DFT results

Calculations on CsPN2 (C2/c) with r2SCAN meta-GGA yield a rigidity modulus of 19 GPa and an E-modulus of 49 GPa.

With r2SCAN meta-GGA, we obtain for La6UO12 (R-3) a rigidity modulus of 53 GPa and an E-modulus of 140 GPa.

Calculations on Heusler Cu₂ZrAl with r2SCAN meta-GGA yield a rigidity modulus of 55 GPa and an E-modulus of 147 GPa.

With r2SCAN meta-GGA, we obtain for Au2 Ca1 Si2 (#139) a rigidity modulus of 42 GPa and an E-modulus of 110 GPa.

Calculations on ZrGa2-type TiAl₂ with r2SCAN meta-GGA yield a rigidity modulus of 90 GPa and an E-modulus of 215 GPa.

Calculations on Li2BeSiS4 (I-4) with r2SCAN meta-GGA yield a rigidity modulus of 29 GPa and an E-modulus of 73 GPa.

Calculations on Be1 Ge2 N4 Zn1 (#7) with r2SCAN+rVV10 yield a rigidity modulus of 126 GPa and an E-modulus of 312 GPa.

Calculations on Cu1 F4 Pd1 (#14) with r2SCAN meta-GGA yield a rigidity modulus of 15 GPa and an E-modulus of 41 GPa.